Formula & Case & Functional & Electronic DOS in a window of about ±0.2 eV centered on the Fermi energy [states/eV per atom] \\
\hline
delafossite CoO2Pt & (11-20) face, film thickness 4.3 Å & r2SCAN+rVV10 & 0.588 \\